1. HfZr2IrAu2In3 (space group Amm2): DFT (r2SCAN) field gradient Vzz (Au) -2.67 ×10²¹ V/m², field gradient's asymmetry (Au) 0.65, quadrupole coupling size (Au) 35.3 MHz, highest NQR line (Au) 18.8 MHz
2. CaPt₄Au₈ (space group I4/mmm): DFT (r2SCAN) field gradient Vzz (Pt) -13.2 ×10²¹ V/m², field gradient's asymmetry (Pt) 0.57
3. Rh₃PtSn₂ (space group Pmc2₁): DFT (r2SCAN) field gradient Vzz (Pt) -10.8 ×10²¹ V/m², field gradient's asymmetry (Pt) 0.02
4. CoPt3 (space group P-6m2): DFT (r2SCAN) field gradient Vzz (Co) -2.18 ×10²¹ V/m², quadrupole coupling size (Co) 22.2 MHz, highest NQR line (Co) 4.75 MHz
5. SrAuZn2Al (space group Imm2): DFT (r2SCAN) field gradient Vzz (Au) 8.67 ×10²¹ V/m², field gradient's asymmetry (Au) 0.23
6. TiPtGa₂ (space group Cmcm): DFT (r2SCAN) field gradient Vzz (Pt) 13.5 ×10²¹ V/m², field gradient's asymmetry (Pt) 0.24
7. VIrPd₂ (space group Amm2): DFT (r2SCAN) field gradient Vzz (Ir) 9.03 ×10²¹ V/m², field gradient's asymmetry (Ir) 0.35, quadrupole coupling size (Ir) 178 MHz, highest NQR line (Ir) 90.9 MHz
8. Cu₃AuIn (space group Imma): DFT (r2SCAN) field gradient Vzz (Au) -7.82 ×10²¹ V/m², field gradient's asymmetry (Au) 0.43, quadrupole coupling size (Au) 103 MHz, highest NQR line (Au) 53.3 MHz
9. Ca₃CoGa₃Ge₂ (space group P6̄2m): DFT (r2SCAN) field gradient Vzz (Ge) -17.2 ×10²¹ V/m², field gradient's asymmetry (Ge) 0.07, quadrupole coupling size (Ge) 81.7 MHz, highest NQR line (Ge) 13.6 MHz
10. HfRhPtIn (space group I4̄m2): DFT (r2SCAN) field gradient Vzz (Hf) -4.48 ×10²¹ V/m², quadrupole coupling size (Hf) 365 MHz, highest NQR line (Hf) 78.1 MHz
11. Pb3HgI6Br2 (space group C2/m): r²SCAN+rVV10 field gradient Vzz (Hg) -7.08 ×10²¹ V/m², field gradient's asymmetry (Hg) 0.30, quadrupole coupling size (Hg) 66.2 MHz, highest NQR line (Hg) 33.6 MHz
12. CaPtIn3 (space group I4mm): DFT (r2SCAN) field gradient Vzz (Pt) -12.5 ×10²¹ V/m², field gradient's asymmetry (Pt) 0.00
13. Ca2Pt2Sn (space group C2/c): DFT (r2SCAN) field gradient Vzz (Pt) 31.4 ×10²¹ V/m², field gradient's asymmetry (Pt) 0.69
14. Y₇Pd₂Pt₂ (space group Imm2): DFT (r2SCAN) field gradient Vzz (Pt) -20.6 ×10²¹ V/m², field gradient's asymmetry (Pt) 0.81
15. Bi₂HgF₁₂ (space group P1̄): r²SCAN+rVV10 field gradient Vzz (Hg) 9.86 ×10²¹ V/m², field gradient's asymmetry (Hg) 0.19
16. CaAg₃Au (space group I4mm): DFT (r2SCAN) field gradient Vzz (Au) -29.8 ×10²¹ V/m², field gradient's asymmetry (Au) 0.00
17. La2CdIrO6 (space group P21/c): DFT (r2SCAN) field gradient Vzz (Ir) -30.3 ×10²¹ V/m², field gradient's asymmetry (Ir) 0.13, quadrupole coupling size (Ir) 597 MHz, highest NQR line (Ir) 299 MHz
18. SrPd2Au4 (space group I4/mmm): DFT (r2SCAN) field gradient Vzz (Au) 20.3 ×10²¹ V/m², field gradient's asymmetry (Au) 0.79, quadrupole coupling size (Au) 269 MHz, highest NQR line (Au) 148 MHz
19. NiPdPtCu (space group P4mm): DFT (r2SCAN) field gradient Vzz (Pt) 6.54 ×10²¹ V/m², field gradient's asymmetry (Pt) 0.00
20. CsOs(PO₄)₂ (space group P3̄): DFT (r2SCAN) field gradient Vzz (Os) -2.95 ×10²¹ V/m², field gradient's asymmetry (Os) 0.45
21. CaPdAuSi₂ (space group I4̄m2): DFT (r2SCAN) field gradient Vzz (Au) 1.64 ×10²¹ V/m², field gradient's asymmetry (Au) 0.00, quadrupole coupling size (Au) 21.7 MHz, highest NQR line (Au) 10.8 MHz
22. Mg₂Ir₂Zn (space group Immm): DFT (r2SCAN) field gradient Vzz (Ir) -28.5 ×10²¹ V/m², field gradient's asymmetry (Ir) 0.61
23. Ca2FeAlPO3 (space group P4/nmm): DFT (r2SCAN) field gradient Vzz (Al) 1.37 ×10²¹ V/m², quadrupole coupling size (Al) 4.86 MHz, highest NQR line (Al) 1.46 MHz
24. Rb₂HgPdCl₆ (space group I4/mmm): r²SCAN+rVV10 field gradient Vzz (Hg) -44.4 ×10²¹ V/m², field gradient's asymmetry (Hg) 0.00
25. La₂IrGa₂ (space group C2/m): DFT (r2SCAN) field gradient Vzz (Ir) -36.9 ×10²¹ V/m², field gradient's asymmetry (Ir) 0.68, quadrupole coupling size (Ir) 728 MHz, highest NQR line (Ir) 391 MHz
26. ScPt2In (space group Cmcm): DFT (r2SCAN) field gradient Vzz (Pt) 21.1 ×10²¹ V/m², field gradient's asymmetry (Pt) 0.96
27. Ag2AuSiS4 (space group I-42m): DFT (r2SCAN) field gradient Vzz (Si) 0.10 ×10²¹ V/m²
28. PtAu₃Zn₈ (space group Fmmm): DFT (r2SCAN) field gradient Vzz (Pt) 18.2 ×10²¹ V/m², field gradient's asymmetry (Pt) 0.22
29. Mg₄Au₂Ge (space group R3̄m): DFT (r2SCAN) field gradient Vzz (Au) 1.69 ×10²¹ V/m², field gradient's asymmetry (Au) 0.00, quadrupole coupling size (Au) 22.3 MHz, highest NQR line (Au) 11.2 MHz
30. C10H10AuCl5N2 (space group Ibam): r²SCAN+rVV10 field gradient Vzz (Au) -1.82 ×10²¹ V/m², field gradient's asymmetry (Au) 0.47
31. SrMg₂Au₂Ge₂ (space group R3̄m): DFT (r2SCAN) field gradient Vzz (Au) 21.3 ×10²¹ V/m², field gradient's asymmetry (Au) 0.00, quadrupole coupling size (Au) 282 MHz, highest NQR line (Au) 141 MHz
32. mercury(II) selenide (HgSe) (space group Pm3̄n): r²SCAN+rVV10 field gradient Vzz (Hg) -13.6 ×10²¹ V/m², field gradient's asymmetry (Hg) 0.00, quadrupole coupling size (Hg) 127 MHz, highest NQR line (Hg) 63.7 MHz